{"formula": "rhombohedral Ca4IrO6", "sg": "R-3c", "case": "point defect Sb_Ir, 1 in 4", "xc": "r2SCAN+D3(BJ)-ATM", "total spin magnetic moment of the cell [μB]": 2, "max. atomic spin moment m_s [μB]": 0.516}
{"formula": "tetragonal Ba3Y2O6(1 0 1)", "sg": "I4/mmm", "case": "4.3 Å film", "xc": "LDA", "remark": "doubtful: it includes the strain energy of another functional's geometry", "surface energy σ [J/m²]": 0.84}
{"formula": "monoclinic ordered Cd0.8Hg0.2Te(0 1 0)", "sg": "Cm", "case": "9.2 Å film", "xc": "PBEsol", "IP [eV]": 5.20}
{"formula": "orthorhombic YIrZn(1 0 0)", "sg": "Cmcm", "case": "8.3 Å film", "xc": "r2SCAN+SOC", "workfunction [eV]": 3.39}
{"formula": "monoclinic Ti4TaRu(0 1 0)", "sg": "C2/m", "case": "4.5 Å film", "xc": "HSE06", "workfunction [eV]": 4.31}
{"formula": "Ir5Sn7", "sg": "I4mm", "xc": "PBEsol", "electronic density of states near the Fermi level (within about 0.4 eV) [states/eV per atom]": 0.391}
{"formula": "PtCu3Al", "sg": "R3m", "case": "neutral Cu vacancy (next to 3 Al, 6 Cu and 3 Pt), 35-atom cell", "xc": "r2SCAN", "electronic density of states near the Fermi level (within about 0.4 eV) [states/eV per atom]": 0.381}
{"formula": "trigonal Mg3RhPt2", "sg": "P-3m1", "case": "point defect Cd_Mg (next to 4 Pt and 4 Rh), 1 in 24", "xc": "r2SCAN", "substitutional energy [eV]": 1.00}
{"formula": "tetragonal CuGaSiSe4", "sg": "I-4", "case": "point defect Li_i×, 35-atom cell", "xc": "HSE06", "calculated widest gap in the density of states around E_F [eV]": 2.501, "calculated HOMO-LUMO gap [eV]": 0.000}
{"formula": "tetragonal Hf3Si2", "sg": "P4/mbm", "case": "point defect Bi_Si, 1 in 12", "xc": "r2SCAN-L", "electronic density of states near the Fermi level (within about 0.4 eV) [states/eV per atom]": 0.615}
{"formula": "BaAg3In4", "sg": "P4/mmm", "case": "Cs substituting for Ba, 1 in 4", "xc": "HSE06", "substitutional energy [eV]": 1.84}
{"formula": "monoclinic Hf2S3(0 1 0)", "sg": "C2/m", "case": "21.2 Å film", "xc": "SG4", "electronic density of states near the Fermi level (within about 0.2 eV) [states/eV per atom]": 0.340}